Q: What does r2SCAN+rVV10 give for Cs<sub>2</sub>SrMnBr<sub>6</sub> (10-10) (space group P-3m1, #164) (t<sub>film</sub> = 13.3 Å)?
A: The total magnetic moment per atom is 0.50 μ_B/atom.

Task: estimate the PBEsol result for the point defect Hf<sub>Mg</sub> in β-NaFeO2-type MgSiN<sub>2</sub> (substitution level 1/8).
Answer: net spin magnetic moment per cell 1.926 Bohr magnetons and largest atomic spin magnetic moment 0.508 Bohr magnetons

Task: estimate the PBEsol result for CoCu (11-20) (space group R-3m, #166) (t<sub>film</sub> = 6.2 Å).
Answer: density of electronic states g(E) within roughly 0.2 eV on either side of the Fermi level 0.768 states/eV per atom, spin polarisation of the electronic states near the Fermi level -61.59 % and largest atomic spin magnetic moment 1.865 Bohr magnetons

Task: estimate the PBEsol result for the point defect H<sub>i</sub><sup>0</sup> in Co<sub>8</sub>Ge (space group I4/mmm, #139) (in the cobalt-rich limit, using a cell of 27 atoms).
Answer: energy of formation -0.12 eV

Q: What does r2SCAN+SOC give for Ti4N3 (space group Cmmm)?
A: The density of electronic states g(E) within roughly 0.4 eV on either side of the Fermi level is 0.480 states/eV per atom.

Q: What does r2SCAN give for the point defect Mn<sub>Cr</sub> in Ti<sub>2</sub>Cr<sub>2</sub>AlC<sub>3</sub> MAX phase (25% Mn substitution)?
A: The cell parameter a is 2.988 Å, the avg. dopant–NN distance (3 neighbors) is 1.961 Å and the ΔV<sub>atom</sub>/V<sub>atom</sub> is -1.158 %.

Task: estimate the r2SCAN result for Sc<sub>6</sub>Mn<sub>3</sub>AlGa<sub>2</sub>C<sub>3</sub> (space group C2/m, #12).
Answer: formation energy from the elements -0.50 eV atom⁻¹

Task: estimate the PET-OMAD-S (machine-learned potential) result for HfNi<sub>7</sub>As<sub>2</sub> (100) (space group I4/mmm, #139) (t<sub>film</sub> = 5.6 Å).
Answer: surface energy 1.84 J/m^2

Q: What does MVS give for Ti5Te (space group Cmmm)?
A: The density of electronic states g(E) within roughly 0.2 eV on either side of the Fermi level is 1.051 states/eV per atom.

Q: What does SOGGA give for the point defect As<sub>Bi</sub> in LaAu<sub>9</sub>Bi<sub>2</sub> (space group C2/m, #12) (substitution level 1/6)?
A: The density of electronic states g(E) within roughly 0.4 eV on either side of the Fermi level is 0.412 states/eV per atom.

Task: estimate the HSE06 result for the point defect Sn<sub>V</sub> (site 1 of 2) in MgV<sub>2</sub>ZrO<sub>6</sub> (space group R3, #146) (substitution level 1/8) (remark: doubtful).
Answer: computed largest spacing between adjacent energy levels near the Fermi level 1.582 eV

Task: estimate the TPSS result for the point defect Mn<sub>V</sub> in CaVB<sub>4</sub> (space group P6/mmm, #191) (substitution level 1/4) (remark: doubtful: it includes the strain energy of another functional's geometry).
Answer: substitutional energy 1.72 eV